r2SCAN+rVV10 predicts that Cs$_{4}$CdP$_{2}$ (R$\bar{3}$m) (temperature: 300) has a lattice contribution to the thermal conductivity at 300 K, maximized over direction (Boltzmann equation, r2SCAN functional) of 0.80 W/(m K), a worst-direction phonon thermal conductivity k$_{ph}$ at 300 K (Boltzmann transport, r2SCAN) of 0.62 W/(m K), a max/min LTC anisotropy at 300 K (DFT-r2SCAN + BTE) of 1.30, a lattice contribution to the thermal conductivity at 300 K (directional average, single isotope per element, r2SCAN + BTE) of 0.74 W/(m K), a mean relative phonon linewidth at 300 K (BTE, r2SCAN) of 4.1 % and a κ-weighted median phonon MFP (r2SCAN, BTE, 300 K) of 12.7 nm. DFT (r2SCAN) gives LiTcN$_{2}$ (P6$_{3}$/mmc) (temperature: 300) a lattice contribution to the thermal conductivity at 300 K, maximized over direction (Boltzmann equation, r2SCAN functional) of 61.72 W/(m K), a r2SCAN phonon thermal conductivity κ$_{ph}$ in the direction of poorest heat conduction at 300 K of 6.91 W/(m K), a κ$_{ph}$ anisotropy (most conductive over least conductive direction) at T = 300 K in r2SCAN of 8.9, a lattice contribution to the thermal conductivity at 300 K (directional average, single isotope per element, r2SCAN + BTE) of 44.23 W/(m K), a mean relative phonon linewidth at 300 K (r2SCAN) of 1.2 % and a relative coherence contribution to the lattice thermal conductivity at 300 K (BTE, r2SCAN) of 0.0 %. DFT (r2SCAN) predicts that CsScHf$_{2}$O$_{6}$ (Imm2) (temperature: 300) has a lattice contribution to the thermal conductivity at 300 K, maximized over direction (Boltzmann equation, r2SCAN functional) of 5.71 W/(m K), a lattice contribution to the thermal conductivity at 300 K (directional average, single isotope per element, r2SCAN + BTE) of 3.93 W/(m K), a 4ph scattering rate Γ$_{4ph}$ normalised by the total rate for heat-carrying modes at 300 K (BTE with r2SCAN force constants) of 9 % and a κ-weighted median phonon MFP (r2SCAN, BTE, 300 K) of 12.7 nm. DFT (r2SCAN) predicts that Li$_{2}$MgPdO$_{3}$ (Pmmn) (temperature: 300) has a lattice contribution to the thermal conductivity at 300 K, maximized over direction (Boltzmann equation, r2SCAN functional) of 27.46 W/(m K), a lattice contribution to the thermal conductivity at 300 K (directional average, single isotope per element, r2SCAN + BTE) of 14.64 W/(m K), a 4ph scattering rate Γ$_{4ph}$ normalised by the total rate for heat-carrying modes at 300 K (BTE with r2SCAN force constants) of 7 % and a κ-weighted median phonon MFP (r2SCAN, BTE, 300 K) of 24.8 nm. DFT (r2SCAN) gives wolframite-type ScTaO4 (P2/c) (temperature: 300) a lattice contribution to the thermal conductivity at 300 K, maximized over direction (Boltzmann equation, r2SCAN functional) of 11.90 W/(m K), a lattice contribution to the thermal conductivity at 300 K (directional average, single isotope per element, r2SCAN + BTE) of 9.45 W/(m K), a 4ph scattering rate Γ$_{4ph}$ normalised by the total rate for heat-carrying modes at 300 K (BTE with r2SCAN force constants) of 3 % and a κ-weighted median phonon MFP (r2SCAN, BTE, 300 K) of 41.9 nm. DFT (r2SCAN) predicts that RbNb(PO$_{4}$)$_{2}$ (C2/c) (temperature: 300) has a lattice contribution to the thermal conductivity at 300 K, maximized over direction (Boltzmann equation, r2SCAN functional) of 1.38 W/(m K), a lattice contribution to the thermal conductivity at 300 K (directional average, single isotope per element, r2SCAN + BTE) of 1.00 W/(m K), a 4ph scattering rate Γ$_{4ph}$ normalised by the total rate for heat-carrying modes at 300 K (BTE with r2SCAN force constants) of 29 % and a κ-weighted median phonon MFP (r2SCAN, BTE, 300 K) of 1.3 nm. DFT (r2SCAN) gives CuBe2BS4 (Pmn21) (temperature: 300) a lattice contribution to the thermal conductivity at 300 K, maximized over direction (Boltzmann equation, r2SCAN functional) of 19.39 W/(m K), a lattice contribution to the thermal conductivity at 300 K (directional average, single isotope per element, r2SCAN + BTE) of 18.06 W/(m K), a 4ph scattering rate Γ$_{4ph}$ normalised by the total rate for heat-carrying modes at 300 K (BTE with r2SCAN force constants) of 5 % and a κ-weighted median phonon MFP (r2SCAN, BTE, 300 K) of 318.1 nm. DFT (r2SCAN) gives LiTaS$_{2}$ (R3m) (temperature: 300) a lattice contribution to the thermal conductivity at 300 K, maximized over direction (Boltzmann equation, r2SCAN functional) of 14.24 W/(m K), a r2SCAN phonon thermal conductivity κ$_{ph}$ in the direction of poorest heat conduction at 300 K of 2.10 W/(m K), a κ$_{ph}$ anisotropy (most conductive over least conductive direction) at T = 300 K in r2SCAN of 6.8, a lattice contribution to the thermal conductivity at 300 K (directional average, single isotope per element, r2SCAN + BTE) of 10.25 W/(m K), a mean relative phonon linewidth at 300 K (r2SCAN) of 1.8 % and a relative coherence contribution to the lattice thermal conductivity at 300 K (BTE, r2SCAN) of 1 %. DFT (r2SCAN) gives ThPtGe (F$\bar{4}$3m) (temperature: 300) a lattice contribution to the thermal conductivity at 300 K, maximized over direction (Boltzmann equation, r2SCAN functional) of 1.46 W/(m K), a lattice contribution to the thermal conductivity at 300 K (directional average, single isotope per element, r2SCAN + BTE) of 1.47 W/(m K), a 4ph scattering rate Γ$_{4ph}$ normalised by the total rate for heat-carrying modes at 300 K (BTE with r2SCAN force constants) of 38 % and a κ-weighted median phonon MFP (r2SCAN, BTE, 300 K) of 18.3 nm. DFT (r2SCAN) gives ZrNiGe half-Heusler (temperature: 300) a lattice contribution to the thermal conductivity at 300 K, maximized over direction (Boltzmann equation, r2SCAN functional) of 20.23 W/(m K), a worst-direction phonon thermal conductivity k$_{ph}$ at 300 K (Boltzmann transport, r2SCAN) of 20.23 W/(m K), a max/min LTC anisotropy at 300 K (DFT-r2SCAN + BTE) of 1.00, a lattice contribution to the thermal conductivity at 300 K (directional average, single isotope per element, r2SCAN + BTE) of 24.02 W/(m K), a mean relative phonon linewidth at 300 K (BTE, r2SCAN) of 0.4 % and a relative coherence contribution to the lattice thermal conductivity at 300 K (BTE, r2SCAN) of 0.0 %. DFT (r2SCAN) predicts that AlSiF$_{7}$ (Imma) (temperature: 300) has a lattice contribution to the thermal conductivity at 300 K, maximized over direction (Boltzmann equation, r2SCAN functional) of 6.52 W/(m K), a r2SCAN phonon thermal conductivity κ$_{ph}$ in the direction of poorest heat conduction at 300 K of 2.28 W/(m K), a κ$_{ph}$ anisotropy (most conductive over least conductive direction) at T = 300 K in r2SCAN of 2.9, a lattice contribution to the thermal conductivity at 300 K (directional average, single isotope per element, r2SCAN + BTE) of 4.63 W/(m K), a mean relative phonon linewidth at 300 K (r2SCAN) of 1.8 % and a relative coherence contribution to the lattice thermal conductivity at 300 K (BTE, r2SCAN) of 12 %. DFT (r2SCAN) gives Ce$_{2}$ON$_{2}$ (P$\bar{3}$m1) (temperature: 300) a lattice contribution to the thermal conductivity at 300 K, maximized over direction (Boltzmann equation, r2SCAN functional) of 4.66 W/(m K), a lattice contribution to the thermal conductivity at 300 K (directional average, single isotope per element, r2SCAN + BTE) of 4.62 W/(m K), a 4ph scattering rate Γ$_{4ph}$ normalised by the total rate for heat-carrying modes at 300 K (BTE with r2SCAN force constants) of 18 % and a κ-weighted median phonon MFP (r2SCAN, BTE, 300 K) of 9.6 nm. DFT (r2SCAN) predicts that CuGaSnS$_{4}$ (I$\bar{4}$) (temperature: 300) has a lattice contribution to the thermal conductivity at 300 K, maximized over direction (Boltzmann equation, r2SCAN functional) of 11.07 W/(m K), a lattice contribution to the thermal conductivity at 300 K (directional average, single isotope per element, r2SCAN + BTE) of 9.15 W/(m K), a 4ph scattering rate Γ$_{4ph}$ normalised by the total rate for heat-carrying modes at 300 K (BTE with r2SCAN force constants) of 14 % and a κ-weighted median phonon MFP (r2SCAN, BTE, 300 K) of 131.9 nm. DFT (r2SCAN) predicts that Ba2InNbO6 (Fm-3m) (temperature: 300) has a lattice contribution to the thermal conductivity at 300 K, maximized over direction (Boltzmann equation, r2SCAN functional) of 5.57 W/(m K), a lattice contribution to the thermal conductivity at 300 K (directional average, single isotope per element, r2SCAN + BTE) of 5.58 W/(m K), a mean relative phonon linewidth at 300 K (r2SCAN) of 2.5 %, a 4ph scattering rate Γ$_{4ph}$ normalised by the total rate for heat-carrying modes at 300 K (BTE with r2SCAN force constants) of 14 % and a κ-weighted median phonon MFP (r2SCAN, BTE, 300 K) of 9.3 nm. DFT (r2SCAN) predicts that P2S (Imm2) (temperature: 300) has a lattice contribution to the thermal conductivity at 300 K, maximized over direction (Boltzmann equation, r2SCAN functional) of 11.40 W/(m K), a r2SCAN phonon thermal conductivity κ$_{ph}$ in the direction of poorest heat conduction at 300 K of 3.22 W/(m K), a κ$_{ph}$ anisotropy (most conductive over least conductive direction) at T = 300 K in r2SCAN of 3.5, a lattice contribution to the thermal conductivity at 300 K (directional average, single isotope per element, r2SCAN + BTE) of 6.54 W/(m K), a mean relative phonon linewidth at 300 K (r2SCAN) of 0.9 % and a relative coherence contribution to the lattice thermal conductivity at 300 K (BTE, r2SCAN) of 2 %. DFT (r2SCAN) gives Na$_{2}$Ca$_{5}$I$_{12}$ (C2/m) (temperature: 300) a lattice contribution to the thermal conductivity at 300 K, maximized over direction (Boltzmann equation, r2SCAN functional) of 0.49 W/(m K), a lattice contribution to the thermal conductivity at 300 K (directional average, single isotope per element, r2SCAN + BTE) of 0.37 W/(m K), a 4ph scattering rate Γ$_{4ph}$ normalised by the total rate for heat-carrying modes at 300 K (BTE with r2SCAN force constants) of 27 % and a κ-weighted median phonon MFP (r2SCAN, BTE, 300 K) of 8.1 nm. DFT (r2SCAN) gives silver chlorosodalite (Ag$_{4}$Al$_{3}$Si$_{3}$O$_{12}$Cl) (temperature: 300) a lattice contribution to the thermal conductivity at 300 K, maximized over direction (Boltzmann equation, r2SCAN functional) of 1.63 W/(m K), a lattice contribution to the thermal conductivity at 300 K (directional average, single isotope per element, r2SCAN + BTE) of 1.63 W/(m K), a 4ph scattering rate Γ$_{4ph}$ normalised by the total rate for heat-carrying modes at 300 K (BTE with r2SCAN force constants) of 12 % and a κ-weighted median phonon MFP (r2SCAN, BTE, 300 K) of 19.5 nm. DFT (r2SCAN) gives CsUO$_{3}$I (Cmcm) (temperature: 300) a lattice contribution to the thermal conductivity at 300 K, maximized over direction (Boltzmann equation, r2SCAN functional) of 2.12 W/(m K), a worst-direction phonon thermal conductivity k$_{ph}$ at 300 K (Boltzmann transport, r2SCAN) of 0.26 W/(m K), a max/min LTC anisotropy at 300 K (DFT-r2SCAN + BTE) of 8.08, a lattice contribution to the thermal conductivity at 300 K (directional average, single isotope per element, r2SCAN + BTE) of 0.98 W/(m K), a mean relative phonon linewidth at 300 K (r2SCAN) of 4.1 % and an off-diagonal share of κ$_{lat}$ at 300 K with the r2SCAN meta-GGA of 12 %. DFT (r2SCAN) gives GaB$_{2}$P$_{3}$O$_{12}$ (C2) a lattice contribution to the thermal conductivity at 300 K, maximized over direction (Boltzmann equation, r2SCAN functional) of 13.95 W/(m K), a κ-weighted median phonon MFP (r2SCAN, BTE, 300 K) of 36.4 nm, a lattice contribution to the thermal conductivity at 300 K (directional average, single isotope per element, r2SCAN + BTE) of 11.54 W/(m K) and a 4ph scattering rate Γ$_{4ph}$ normalised by the total rate for heat-carrying modes at 300 K (BTE with r2SCAN force constants) of 17 %. DFT (r2SCAN) predicts that sulvanite Cu3VS4 (P-43m) (temperature: 300) has a lattice contribution to the thermal conductivity at 300 K, maximized over direction (Boltzmann equation, r2SCAN functional) of 8.78 W/(m K), a lattice contribution to the thermal conductivity at 300 K (directional average, single isotope per element, r2SCAN + BTE) of 8.86 W/(m K), a 4ph scattering rate Γ$_{4ph}$ normalised by the total rate for heat-carrying modes at 300 K (BTE with r2SCAN force constants) of 12 % and a κ-weighted median phonon MFP (r2SCAN, BTE, 300 K) of 116.4 nm. DFT (r2SCAN) predicts that KMgSb (P4/nmm) (temperature: 300, grain: 50) has a lattice contribution to the thermal conductivity at 300 K, maximized over direction (Boltzmann equation, r2SCAN functional) of 4.90 W/(m K), a lattice contribution to the thermal conductivity at 300 K (directional average, single isotope per element, r2SCAN + BTE) of 3.86 W/(m K), a 4ph scattering rate Γ$_{4ph}$ normalised by the total rate for heat-carrying modes at 300 K (BTE with r2SCAN force constants) of 11 %, a κ-weighted median phonon MFP (r2SCAN, BTE, 300 K) of 29.0 nm and a ratio of polycrystalline to single-crystal lattice thermal conductivity for 50 nm grains at 300 K in r2SCAN of 60 %. DFT (r2SCAN) predicts that TiO$_{2}$(H) (temperature: 300) has a lattice contribution to the thermal conductivity at 300 K, maximized over direction (Boltzmann equation, r2SCAN functional) of 8.80 W/(m K), a lattice contribution to the thermal conductivity at 300 K (directional average, single isotope per element, r2SCAN + BTE) of 5.62 W/(m K), a 4ph scattering rate Γ$_{4ph}$ normalised by the total rate for heat-carrying modes at 300 K (BTE with r2SCAN force constants) of 12 % and a κ-weighted median phonon MFP (r2SCAN, BTE, 300 K) of 33.7 nm. DFT (r2SCAN) predicts that BePdS$_{2}$ (P4$_{2}$/mmc) (temperature: 300) has a lattice contribution to the thermal conductivity at 300 K, maximized over direction (Boltzmann equation, r2SCAN functional) of 66.32 W/(m K), a worst-direction phonon thermal conductivity k$_{ph}$ at 300 K (Boltzmann transport, r2SCAN) of 27.09 W/(m K), a max/min LTC anisotropy at 300 K (DFT-r2SCAN + BTE) of 2.45, a lattice contribution to the thermal conductivity at 300 K (directional average, single isotope per element, r2SCAN + BTE) of 59.70 W/(m K), a mean relative phonon linewidth at 300 K (BTE, r2SCAN) of 0.3 % and a relative coherence contribution to the lattice thermal conductivity at 300 K (BTE, r2SCAN) of 0.0 %. DFT (r2SCAN) predicts that Sm$_{2}$OSeF$_{2}$ (P6$_{3}$/m) has a lattice contribution to the thermal conductivity at 300 K, maximized over direction (Boltzmann equation, r2SCAN functional) of 6.39 W/(m K), a κ-weighted median phonon MFP (r2SCAN, BTE, 300 K) of 26.2 nm, a lattice contribution to the thermal conductivity at 300 K (directional average, single isotope per element, r2SCAN + BTE) of 3.61 W/(m K) and a 4ph scattering rate Γ$_{4ph}$ normalised by the total rate for heat-carrying modes at 300 K (BTE with r2SCAN force constants) of 4 %. DFT (r2SCAN) predicts that Ga2GeS5 (Imm2) (temperature: 300) has a lattice contribution to the thermal conductivity at 300 K, maximized over direction (Boltzmann equation, r2SCAN functional) of 23.81 W/(m K), a r2SCAN phonon thermal conductivity κ$_{ph}$ in the direction of poorest heat conduction at 300 K of 4.79 W/(m K), a κ$_{ph}$ anisotropy (most conductive over least conductive direction) at T = 300 K in r2SCAN of 5.0, a lattice contribution to the thermal conductivity at 300 K (directional average, single isotope per element, r2SCAN + BTE) of 11.95 W/(m K), a mean relative phonon linewidth at 300 K (r2SCAN) of 0.9 % and a relative coherence contribution to the lattice thermal conductivity at 300 K (BTE, r2SCAN) of 1 %. DFT (r2SCAN) predicts that LaAlTeO$_{6}$ (P312) (temperature: 300, grain: 20) has a lattice contribution to the thermal conductivity at 300 K, maximized over direction (Boltzmann equation, r2SCAN functional) of 8.82 W/(m K), a lattice contribution to the thermal conductivity at 300 K (directional average, single isotope per element, r2SCAN + BTE) of 8.33 W/(m K), a 4ph scattering rate Γ$_{4ph}$ normalised by the total rate for heat-carrying modes at 300 K (BTE with r2SCAN force constants) of 4 % and a κ-weighted median phonon MFP (r2SCAN, BTE, 300 K) of 29.9 nm. DFT (r2SCAN) gives scheelite-type NaTcO$_{4}$ (I4$_{1}$/a) (temperature: 300) a lattice contribution to the thermal conductivity at 300 K, maximized over direction (Boltzmann equation, r2SCAN functional) of 0.94 W/(m K), a lattice contribution to the thermal conductivity at 300 K (directional average, single isotope per element, r2SCAN + BTE) of 0.91 W/(m K), a 4ph scattering rate Γ$_{4ph}$ normalised by the total rate for heat-carrying modes at 300 K (BTE with r2SCAN force constants) of 23 % and a κ-weighted median phonon MFP (r2SCAN, BTE, 300 K) of 2.8 nm. DFT (r2SCAN) predicts that arsenopyrite-type FeAsTe (temperature: 300) has a lattice contribution to the thermal conductivity at 300 K, maximized over direction (Boltzmann equation, r2SCAN functional) of 19.32 W/(m K), a lattice contribution to the thermal conductivity at 300 K (directional average, single isotope per element, r2SCAN + BTE) of 18.25 W/(m K), a 4ph scattering rate Γ$_{4ph}$ normalised by the total rate for heat-carrying modes at 300 K (BTE with r2SCAN force constants) of 2 %, a κ-weighted median phonon MFP (r2SCAN, BTE, 300 K) of 93.0 nm, a κ$_{lat}$ along the a axis at 300 K from the phonon Boltzmann equation in r2SCAN of 17.45 W/(m K) and a b-axis lattice thermal conductivity at 300 K from the Boltzmann transport equation with r2SCAN of 18.14 W/(m K). DFT (r2SCAN) predicts that Sr$_{3}$UO$_{6}$ (P2$_{1}$/c) (temperature: 300) has a lattice contribution to the thermal conductivity at 300 K, maximized over direction (Boltzmann equation, r2SCAN functional) of 1.52 W/(m K), a worst-direction phonon thermal conductivity k$_{ph}$ at 300 K (Boltzmann transport, r2SCAN) of 1.40 W/(m K), a max/min LTC anisotropy at 300 K (DFT-r2SCAN + BTE) of 1.09, a lattice contribution to the thermal conductivity at 300 K (directional average, single isotope per element, r2SCAN + BTE) of 1.45 W/(m K), a mean relative phonon linewidth at 300 K (r2SCAN) of 6.5 % and an off-diagonal share of κ$_{lat}$ at 300 K with the r2SCAN meta-GGA of 32 %. DFT (r2SCAN) gives IrAsTe (Pmn2$_{1}$) (temperature: 300) a lattice contribution to the thermal conductivity at 300 K, maximized over direction (Boltzmann equation, r2SCAN functional) of 34.59 W/(m K), a worst-direction phonon thermal conductivity k$_{ph}$ at 300 K (Boltzmann transport, r2SCAN) of 23.99 W/(m K), a max/min LTC anisotropy at 300 K (DFT-r2SCAN + BTE) of 1.44, a lattice contribution to the thermal conductivity at 300 K (directional average, single isotope per element, r2SCAN + BTE) of 28.92 W/(m K), a mean relative phonon linewidth at 300 K (BTE, r2SCAN) of 0.2 % and a relative coherence contribution to the lattice thermal conductivity at 300 K (BTE, r2SCAN) of 0.0 %. DFT (r2SCAN) gives Y$_{2}$O$_{3}$ (Pbcn) (temperature: 300) a lattice contribution to the thermal conductivity at 300 K, maximized over direction (Boltzmann equation, r2SCAN functional) of 9.19 W/(m K), a lattice contribution to the thermal conductivity at 300 K (directional average, single isotope per element, r2SCAN + BTE) of 8.56 W/(m K), a mean relative phonon linewidth at 300 K (r2SCAN) of 2.1 %, a 4ph scattering rate Γ$_{4ph}$ normalised by the total rate for heat-carrying modes at 300 K (BTE with r2SCAN force constants) of 3 % and a κ-weighted median phonon MFP (r2SCAN, BTE, 300 K) of 61.4 nm. DFT (r2SCAN) gives K$_{2}$ZnTe$_{2}$ (Ibam) (temperature: 300) a lattice contribution to the thermal conductivity at 300 K, maximized over direction (Boltzmann equation, r2SCAN functional) of 1.40 W/(m K), a lattice contribution to the thermal conductivity at 300 K (directional average, single isotope per element, r2SCAN + BTE) of 0.96 W/(m K), a 4ph scattering rate Γ$_{4ph}$ normalised by the total rate for heat-carrying modes at 300 K (BTE with r2SCAN force constants) of 11 % and a κ-weighted median phonon MFP (r2SCAN, BTE, 300 K) of 16.5 nm.